DFT results

Within GGA-PBEsol, β-quartz GeO2 in #180 (remark: doubtful) is found to have a mean distance to the closest neighbouring atom of 1.754 Å.

Within GGA-PBE, La2Rb2Sb2O in #44 (on the lattice of K2La2Sb2O) is found to have a mean distance to the closest neighbouring atom of 2.831 Å and a mean first-shell distance at the Rb site of 3.542 Å.

Within GGA-PBE, MoCaSrO4 in #107 (on the lattice of SrCaRuO4) is found to have a mean distance to the closest neighbouring atom of 2.083 Å and an average Mo-site bond length (6 nearest neighbors) of 1.986 Å.

Within GGA-PBEsol, Co2Ni3Si10 in I4/mmm (-4.5% biaxial strain in the (001) plane, other dimensions held) is found to have a mean distance to the closest neighbouring atom of 2.225 Å, a minimum first-shell distance around Co of 2.206 Å and a maximum first-shell bond length around cobalt of 2.254 Å.

Within r²SCAN, In2TeS in #69 (+1.6% biaxial strain in the (001) plane, other dimensions held) is found to have a mean distance to the closest neighbouring atom of 2.848 Å, a minimum first-shell distance around Te of 2.834 Å and a maximum first-shell bond length around tellurium of 2.834 Å.

Within GGA-PBEsol, Pd6GeSi5 in Pmm2 (on the lattice of Ni6GeSi5) is found to have a mean distance to the closest neighbouring atom of 2.311 Å and an average Pd-site bond length (10 nearest neighbors) of 2.498 Å.

Within GGA-PBEsol, double perovskite MoFeBa2O6 in #225 (+1.5% uniaxial strain along [111], other dimensions held) is found to have a mean distance to the closest neighbouring atom of 2.143 Å, a minimum first-shell distance around Ba of 2.845 Å and a maximum first-shell bond length around barium of 2.875 Å.

AlLu4LiSe8 in #216 (+2.4% biaxial strain in the (110) plane, other dimensions held) was studied in GGA-PBEsol, where its mean distance to the closest neighbouring atom equals 2.587 Å, its minimum first-shell distance around Lu equals 2.721 Å and its maximum first-shell bond length around lutetium equals 2.913 Å.